Computed values

Within LDA, L12 ZrAl₃ (space group #221) is found to have a lowest optical phonon frequency at Γ (imaginary shown as negative) of 216.0 cm-1.
Within PET-OMat-S (machine-learned potential), rhombohedral C2 Si1 Ta1 (space group #160) is found to have a lowest optical phonon frequency at Γ (imaginary shown as negative) of 143.6 cm-1.
half-Heusler ZrNiGe (space group #216) was studied in PET-OMat-S (machine-learned potential), where its lowest optical phonon frequency at Γ (imaginary shown as negative) equals 209.6 cm-1.
GaBP2 (space group P-4m2) was studied in GGA-PBEsol, where its lowest optical phonon frequency at Γ (imaginary shown as negative) equals 82.54 cm-1, its average lattice thermal conductivity at 300 K equals 48.75 W m-1 K-1, its phonon thermal conductivity perpendicular to the c-axis at 300 K equals 56.95 W m-1 K-1, its κL along the c axis at 300 K equals 32.35 W m-1 K-1 and its average lattice thermal conductivity of the isotopically pure crystal at 300 K equals 51.58 W m-1 K-1.
rhombohedral As3 Na1 (space group #166) was studied in LDA, where its lowest optical phonon frequency at Γ (imaginary shown as negative) equals -95.31 cm-1.
Sc2In (space group P63/mmc) was studied in PET-OMAD-S (machine-learned potential), where its lowest optical phonon frequency at Γ (imaginary shown as negative) equals 62.60 cm-1.
Within MACE-MPA-0 (machine-learned potential), VWGe4 (space group P4/mmm) is found to have a lowest optical phonon frequency at Γ (imaginary shown as negative) of 104.8 cm-1.
WMoSi4 (space group Cmmm) was studied in PET-MAD-S 1.6 (machine-learned potential), where its lowest optical phonon frequency at Γ (imaginary shown as negative) equals 196.0 cm-1.
Within GGA-PBEsol, NaInO2 (space group R-3m) is found to have a lowest optical phonon frequency at Γ (imaginary shown as negative) of -113.8 cm-1.
Within GGA-PBEsol, ScGaN2 (space group R-3m) (at 8 GPa) is found to have a lowest optical phonon frequency at Γ (imaginary shown as negative) of 153.1 cm-1, an average lattice thermal conductivity at 300 K of 15.41 W m-1 K-1, a phonon thermal conductivity perpendicular to the c-axis at 300 K of 16.54 W m-1 K-1, a κL along the c axis at 300 K of 13.14 W m-1 K-1 and an average lattice thermal conductivity of the isotopically pure crystal at 300 K of 15.54 W m-1 K-1.
tetragonal Ga1 N2 Y1 (space group #115) was studied in GGA-PBEsol, where its lowest optical phonon frequency at Γ (imaginary shown as negative) equals 162.2 cm-1, its average electronic part of the relative permittivity equals 7.212 and its n_avg (long-wavelength limit, mean over directions) equals 2.686.
Within vdW-DF-C09, LaAuGa (space group P63/mmc) is found to have a lowest optical phonon frequency at Γ (imaginary shown as negative) of 36.43 cm-1.